CoHfF6 in P312 by r2SCAN+U (remark: the magnetic order is undecided) → total magnetic moment per atom 0.00 μB per atom
Ni9Mo2O16 in C2/m by r2SCAN+U (remark: the magnetic order is undecided) → largest local moment 1.67 μB, volume magnetization μ0M 0.16 T, energy gain of the FM state over the most stable alternative spin configuration -50 meV per magnetic atom
SeS in C2 by r2SCAN+rVV10 → formation enthalpy 0.03 eV atom⁻¹
CoBeB in Pna21 by r²SCAN → theoretical bandgap energy 0.00 eV
Ca2NdMn6Si6 in I4/mmm by r²SCAN (remark: 4f moments left out) → largest local moment 3.48 μB, volume magnetization μ0M 0.00 T, Fermi-level spin polarization magnitude 0.0 %, energy gain of the FM state over the most stable alternative spin configuration -160 meV per magnetic atom
TaBe2C2 in P-3m1 by r²SCAN → G-modulus 240.5 GPa, Young's modulus 553 GPa
LaAuZn in P6_3/mmc by r²SCAN → total magnetic moment per atom 0.00 μB per atom
BiRuTcO6 in P-31c by r²SCAN → total magnetic moment per atom 0.00 μB per atom
CaCrF6 in R-3 by r²SCAN → mass density 2.99 g/cm³, formation energy with respect to competing phases -31 meV/atom, cohesive energy (E_coh) 4.68 eV atom⁻¹
CsAgCdS2 in Cmme by r2SCAN+rVV10 → average volume per atom 27.6 Å³/atom
(SeOCl2)(PO2Cl3) in P1 by r2SCAN+rVV10 → mass density 2.49 g/cm³, formation energy with respect to competing phases 164 meV/atom, cohesive energy (E_coh) 3.02 eV atom⁻¹
K6Mn7Sb3O18 in P-1 by r2SCAN+U → total magnetic moment per atom 0.00 μB per atom
SrMnSi2O6 in Imm2 by r2SCAN+U → average volume per atom 9.3 Å³/atom
Rb2WSe4 in Pnma by HSE06 → theoretical Eg^dir 2.00 eV, theoretical E_gap with SO coupling 1.98 eV
CsAcMgTe3 in Cmcm by PBEsol → total magnetic moment per atom 0.00 μB per atom
HgInGaTe4 in I-4 by r2SCAN+rVV10 → average volume per atom 33.2 Å³/atom